[Al(N(CH$_{3}$)$_{2}$)2(Me-amd)] adsorbed on a (110)-oriented RhAl substrate with a mixed Al/Rh terminating layer, Me-amd: N,N'-dimethylacetamidinate
functional: rev-vdW-DF2
zero-point energy change on adsorption: 0.09 eV
net Bader charge on the adsorbate: -0.38 e
work function change on adsorption (one adsorbate per 1.77 nm²): -1.41 eV
highest harmonic wavenumber of the adsorbate: 3066 cm-1

Hf$_{2}$Si$_{2}$O$_{5}$N$_{2}$ (amorphous), reaction Si-O + H2O → Si-OH + H-O of one molecule with one Si-O bond, local geometry of one bond chosen for a low-lying saddle point: length 1.64 Å, target Si attached to 3 O and 1 N, departing O attached to 1 Si and 2 Hf at 90° and 138° relative to the bond
functional: PBE0-D3(BJ) on r2SCAN+rVV10 geometries
remark: not checked against measurements; a learned potential made the glass; other bonds change too; the search is unsure in glasses with a metal
energy of the molecule beside the bond before it reacts (relative to the free gas and the empty glass): -0.81 eV

TaBr$_{2}$* + H* → TaBr* + HBr* on Si-terminated TaSi$_{2}$(10$\bar{1}$2)
functional: rev-vdW-DF2
remark: this method missed its lab check
activation barrier from the separately adsorbed reactants: 1.55 eV

non-crystalline In-Ga oxide of metal composition In:Ga = 1:1, In atom (bonded to 5 O; to 6 O without the defect; 3.89 Å from the defect) at an O vacancy (charge 0; the missing O was bonded to 4 In; nearest metals In at 1.7 Å, In at 2.1 Å, In at 2.5 Å, In at 2.6 Å and Ga at 3.8 Å)
functional: r²SCAN
remark: not checked against measurements; a learned potential made the glass; includes a lasting rearrangement of the glass; with the core hole its sign may differ
initial-state In 1s binding-energy shift (relative to its element's mean in the defect-free film): 0.07 eV
initial-state In 1s binding-energy shift (relative to the same atom without the defect): -0.30 eV

MgO, Cr replacing Mg (Cr$_\text{Mg}$), charge state +1, 3 unpaired electrons, free-carrier scattering neglected, defect concentration 1 × 10²⁰ cm⁻³
functional: r2SCAN + T-matrix and Boltzmann transport
remark: this method missed its lab check on dopants that give free carriers; the defect's scattering is probably a little low; leaves out scattering by the defect's spin or reorientation
lattice thermal conductivity at 300 K (free paths limited by boundaries to 20 nm): 18.3 W/(m K)
lattice thermal conductivity at 300 K (free paths limited by boundaries to 100 nm): 29.7 W/(m K)
lattice thermal conductivity at 300 K (free paths limited by boundaries to 1000 nm): 40.3 W/(m K)

amorphous InGaZnO4, Zn atom (bonded to 5 O; 3.61 Å from the defect) at an O vacancy (charge 0; the missing O was bonded to 3 In and 1 Zn; nearest metals In at 1.5 Å, In at 2.0 Å, In at 2.4 Å, Zn at 2.5 Å and Zn at 3.1 Å)
functional: LAK on r2SCAN geometries
remark: such values missed their lab check; a learned potential made the glass; the sign means little, as η is near 1
quadrupole coupling C_Q of ⁶⁷Zn: 24.9 MHz

Al diffusing along the Cu(111)/TiN(111) CSL interface (N termination), 4:3 surface unit cells, twist angle 30°, in-plane strain in TiN of -2.4% and -2.4%
functional: r²SCAN
remark: this method missed its lab check; an idealized interface
segregation energy from its most stable site in bulk Cu (negative if bound): -0.50 eV

gas-phase reaction Hf(CH3O)3Cp + C6H5OH → Hf(OC6H5)(CH3O)2Cp + CH3OH, second reactant: a molecular model of a phenolic hydroxyl; surface modeled: an oxidised carbon mask, or a resist
functional: r2SCAN-D4//ωB97X-D3(BJ)
remark: not checked against measurements
reaction enthalpy at 298 K: -9.9 kJ/mol

wurtzite InN (P63mc), Sn on In's site, charge +1, no free-carrier scattering, 1e20 defects/cm³, averaged over directions
functional: r2SCAN + T-matrix and Boltzmann transport
remark: this method missed its lab check on dopants that give free carriers; the defect's scattering is probably a little low
reduction of the lattice thermal conductivity at 300 K: 17 %
added thermal resistivity at 300 K: 1.8 m K/kW

gaseous TaI3, 10 Pa in 100 Pa N$_{2}$
functional: unimolecular rate theory on CCSD(T)//PBE0-D3(BJ)
remark: the same calculation in ωB97M-V missed its lab check on main-group rates; a ground state's spin is unsure
log10 of an upper bound on the total one-step unimolecular decomposition rate in s⁻¹ (100 °C): -29.9
log10 of an upper bound on the total one-step unimolecular decomposition rate in s⁻¹ (200 °C): -21.0
log10 of an upper bound on the total one-step unimolecular decomposition rate in s⁻¹ (300 °C): -15.3
log10 of an upper bound on the total one-step unimolecular decomposition rate in s⁻¹ (400 °C): -11.3

gaseous VO2F, name: fluorodioxovanadium
functional: ωB97M-V//ωB97X-D3(BJ)
change in the cation's energy on relaxing from the neutral's geometry: -0.47 eV
change in the anion's energy on relaxing from the neutral's geometry: -0.33 eV

amorphous In-Ga oxide (In:Ga = 3:1), In atom (bonded to 5 O; 3.72 Å from the defect) at an O vacancy holding two H (charge +2; as one H on metal and a hydroxyl; the missing O was bonded to 3 In; nearest metals In at 1.8 Å, In at 2.2 Å, In at 2.3 Å, In at 3.7 Å and In at 3.7 Å)
functional: HSE06 on r2SCAN geometries
remark: such values missed their lab check, which had only other elements; a learned potential made the glass
quadrupole coupling C_Q of ¹¹⁵In: 138 MHz

α-cristobalite SiO$_{2}$(101) with 4.9 ≡Si-OH per nm² (one OH per surface Si bearing it), etch step (*O)SiF3 + HCl(g) → *OH + SiClF3(g) (HCl breaking the last Si-O back bond; once the site has reacted with 2 HF), 1.63 nm^2 surface supercell
functional: ωB97M-V//r2SCAN+rVV10
remark: r2SCAN+rVV10 missed its lab check on barriers
activation barrier (from the adsorbed state): 1.42 eV
transition-state energy (relative to the separated reactants): 0.99 eV
reverse barrier (from the adsorbed products): 0.84 eV

monoclinic ZrO$_{2}$ (P2$_{1}$/c), Cu replacing Zr (Cu$_\text{Zr}$), charge +1, spin 1, about C1 symmetry, nucleus: O with 1 Cu at 1.80 Å and 2 Zr at 2.10 to 2.23 Å, 2.6 Å from the atom with the most spin
functional: DD-PBE0 on HSE06 geometries
remark: a lower, rearranged state exists
isotropic ¹⁷O hyperfine coupling a: -2.28 MHz
axial ¹⁷O hyperfine coupling b (A∥ = a + 2b): -4.15 MHz
quadrupole coupling eQVzz/h of ¹⁷O: -7.88 MHz
net spin on the atom (in its Voronoi cell): 0.042 electrons

β-Si$_{3}$N$_{4}$(0001) (NH$_{2}$: 6.0 nm⁻², NH: 6.0 nm⁻²), etch step (*N)2(*NH)SiF + H2O(g) → (*N)2SiF(OH)···*NH2 (H2O adding across the Si-N back bond (to *NH); biaxially strained by +4%), supercell cross-section 1.62 nm²
functional: transition-state theory on RPBE//r2SCAN+rVV10
remark: r2SCAN+rVV10 missed its lab check on barriers
log10 of the rate of crossing the barrier in s⁻¹ (from the gas at 1 Torr, per free site, 25 °C): -27.4
log10 of the rate of crossing the barrier in s⁻¹ (from the gas at 1 Torr, per free site, 250 °C): -15.0
log10 of the rate of crossing the barrier in s⁻¹ (from the gas at 1 Torr, per free site, 600 °C): -8.3
log10 of the rate constant of crossing the barrier in s⁻¹ (from the adsorbed state, 25 °C): -19.8

Ni(CH3CH(CH3)NCHCHNC(CH3)CH3)(iPr-dad) adsorbed on Al/Ni-terminated NiAl(110), iPr-dad: 1,4-diisopropyl-1,4-diazabutadiene
functional: rev-vdW-DF2
longest C-C bond length within the adsorbate: 1.53 Å
longest C-N bond length within the adsorbate: 1.51 Å
longest Ni-N bond length within the adsorbate: 1.91 Å